Formula & Symmetry & Case & Method & Ionisation potential from a semi-local functional [eV] & Electron affinity at the semilocal level [eV] \\
\hline
half-Heusler HfIrSb & F-43m & (1 1 0) surface & r2SCAN+rVV10 & 4.46 & 3.08 \\
triclinic AgZnF₅ & P-1 & (1 1 0) surface & r2SCAN+rVV10 & 8.64 & 7.81 \\
monoclinic Li₄OsO₆ & C2/m & (0 1 0) surface & r2SCAN+rVV10 & 6.46 & 5.18 \\
CuAlCl4 & I-4 & (100) surface & r2SCAN+rVV10 & 6.24 & 3.03 \\